Within r²SCAN+rVV10, Y6Se5 (C2/m) is found to have a states at the Fermi level per eV per atom of its element (Y 4d) of 0.78 and a states at the Fermi level per eV per atom of its element (Se 4p) of 0.069.
Within r2SCAN, Ca2Y3S6 (C2/m) is found to have a states at the Fermi level per eV per atom of its element (Ca 3d) of 0.24, a states at the Fermi level per eV per atom of its element (Y 4d) of 0.57 and a states at the Fermi level per eV per atom of its element (S 3p) of 0.039.
Within r2SCAN, V4Ru3Ir (Pmmm) is found to have a states at the Fermi level per eV per atom of its element (V 3d) of 1.36, a states at the Fermi level per eV per atom of its element (Ru 4d) of 0.70 and a states at the Fermi level per eV per atom of its element (Ir 5d) of 0.78.
ZrTiNb (Pm) was studied in r2SCAN, where its states at the Fermi level per eV per atom of its element (Zr 4d) equals 1.08, its states at the Fermi level per eV per atom of its element (Ti 3d) equals 1.07 and its states at the Fermi level per eV per atom of its element (Nb 4d) equals 0.90.
Within r2SCAN, Sc2Pd3Ga5 (Cmc2_1) is found to have a states at the Fermi level per eV per atom of its element (Sc 3d) of 0.66, a states at the Fermi level per eV per atom of its element (Pd 4d) of 0.16, a states at the Fermi level per eV per atom of its element (Ga 4s) of 0.040 and a states at the Fermi level per eV per atom of its element (Ga 4p) of 0.29.
Na3TlF7 (Cm) was studied in r2SCAN, where its states at the Fermi level per eV per atom of its element (Tl 6s) equals 0.001, its states at the Fermi level per eV per atom of its element (Tl 6p) equals 0.002 and its states at the Fermi level per eV per atom of its element (F 2p) equals 0.10.
K3CaIrO6 (R-3c) was studied in r2SCAN, where its states at the Fermi level per eV per atom of its element (Ca 3d) equals 0.12, its states at the Fermi level per eV per atom of its element (Ir 5d) equals 2.38 and its states at the Fermi level per eV per atom of its element (O 2p) equals 0.71.
Within r2SCAN, Ti2Pt9Au (P4/mmm) is found to have a states at the Fermi level per eV per atom of its element (Ti 3d) of 0.37, a states at the Fermi level per eV per atom of its element (Pt 5d) of 0.74 and a states at the Fermi level per eV per atom of its element (Au 5d) of 0.28.
La6AuN (R-3) was studied in r2SCAN, where its states at the Fermi level per eV per atom of its element (La 5d) equals 0.72, its states at the Fermi level per eV per atom of its element (La 4f) equals 0.066, its states at the Fermi level per eV per atom of its element (Au 5d) equals 0.048 and its states at the Fermi level per eV per atom of its element (N 2p) equals 0.056.
AgAuAl (I4mm) was studied in r2SCAN, where its states at the Fermi level per eV per atom of its element (Ag 4d) equals 0.041, its states at the Fermi level per eV per atom of its element (Au 5d) equals 0.053 and its states at the Fermi level per eV per atom of its element (Al 3p) equals 0.26.
Within r2SCAN, Pa4OsRh3 (Pmm2) is found to have a states at the Fermi level per eV per atom of its element (Pa 6d) of 0.55, a states at the Fermi level per eV per atom of its element (Pa 5f) of 1.36, a states at the Fermi level per eV per atom of its element (Os 5d) of 0.16 and a states at the Fermi level per eV per atom of its element (Rh 4d) of 0.14.
Within r2SCAN, SrPdAl3 (Pnma) is found to have a states at the Fermi level per eV per atom of its element (Sr 4d) of 0.39, a states at the Fermi level per eV per atom of its element (Pd 4d) of 0.14 and a states at the Fermi level per eV per atom of its element (Al 3p) of 0.32.
Within r2SCAN, Sr6Pd2In (Immm) is found to have a states at the Fermi level per eV per atom of its element (Sr 4d) of 0.61, a states at the Fermi level per eV per atom of its element (Pd 4d) of 0.098, a states at the Fermi level per eV per atom of its element (In 5s) of 0.023 and a states at the Fermi level per eV per atom of its element (In 5p) of 0.82.
Within r2SCAN, La3Cu2Ag4 (C2/m) is found to have a states at the Fermi level per eV per atom of its element (La 5d) of 1.14, a states at the Fermi level per eV per atom of its element (La 4f) of 0.14, a states at the Fermi level per eV per atom of its element (Cu 3d) of 0.066 and a states at the Fermi level per eV per atom of its element (Ag 4d) of 0.037.
Within r2SCAN, La3Pd2B2N3 (I4/mmm) is found to have a states at the Fermi level per eV per atom of its element (La 5d) of 0.53, a states at the Fermi level per eV per atom of its element (La 4f) of 0.078, a states at the Fermi level per eV per atom of its element (Pd 4d) of 0.23, a states at the Fermi level per eV per atom of its element (B 2p) of 0.39 and a states at the Fermi level per eV per atom of its element (N 2p) of 0.11.
Within r2SCAN, SrMg6Ge2 (P4/mmm) is found to have a states at the Fermi level per eV per atom of its element (Sr 4d) of 0.29, a states at the Fermi level per eV per atom of its element (Ge 4s) of 0.051 and a states at the Fermi level per eV per atom of its element (Ge 4p) of 0.34.
Within r2SCAN, Cu2AgGa8 (C2/m) is found to have a states at the Fermi level per eV per atom of its element (Cu 3d) of 0.11, a states at the Fermi level per eV per atom of its element (Ag 4d) of 0.056, a states at the Fermi level per eV per atom of its element (Ga 4s) of 0.10 and a states at the Fermi level per eV per atom of its element (Ga 4p) of 0.30.
Within r2SCAN, PdCuAuAl (F-43m) is found to have a states at the Fermi level per eV per atom of its element (Pd 4d) of 0.23, a states at the Fermi level per eV per atom of its element (Cu 3d) of 0.11, a states at the Fermi level per eV per atom of its element (Au 5d) of 0.090 and a states at the Fermi level per eV per atom of its element (Al 3p) of 0.41.
Within r2SCAN, MgHf5Ru6 (Immm) is found to have a states at the Fermi level per eV per atom of its element (Hf 5d) of 0.27 and a states at the Fermi level per eV per atom of its element (Ru 4d) of 0.25.
Within r2SCAN, La6Ag5Zn (Immm) is found to have a states at the Fermi level per eV per atom of its element (La 5d) of 1.16, a states at the Fermi level per eV per atom of its element (La 4f) of 0.12, a states at the Fermi level per eV per atom of its element (Ag 4d) of 0.072 and a states at the Fermi level per eV per atom of its element (Zn 3d) of 0.016.
Within r2SCAN, Ca2Pd4Ga3Sn (P-4m2) is found to have a states at the Fermi level per eV per atom of its element (Ca 3d) of 0.37, a states at the Fermi level per eV per atom of its element (Pd 4d) of 0.27, a states at the Fermi level per eV per atom of its element (Ga 4s) of 0.071, a states at the Fermi level per eV per atom of its element (Ga 4p) of 0.55, a states at the Fermi level per eV per atom of its element (Sn 5s) of 0.049 and a states at the Fermi level per eV per atom of its element (Sn 5p) of 0.49.
Sr2MgIn3Al4 (P-4m2) was studied in r2SCAN, where its states at the Fermi level per eV per atom of its element (Sr 4d) equals 0.21, its states at the Fermi level per eV per atom of its element (In 5s) equals 0.021, its states at the Fermi level per eV per atom of its element (In 5p) equals 0.14 and its states at the Fermi level per eV per atom of its element (Al 3p) equals 0.21.
Within r2SCAN, RhZn6 (Cmmm) is found to have a states at the Fermi level per eV per atom of its element (Rh 4d) of 0.53 and a states at the Fermi level per eV per atom of its element (Zn 3d) of 0.008.
Within r²SCAN+rVV10, Na4Y3PaSe8 (R-3m) is found to have a states at the Fermi level per eV per atom of its element (Y 4d) of 0.66, a states at the Fermi level per eV per atom of its element (Pa 6d) of 0.71, a states at the Fermi level per eV per atom of its element (Pa 5f) of 1.89 and a states at the Fermi level per eV per atom of its element (Se 4p) of 0.046.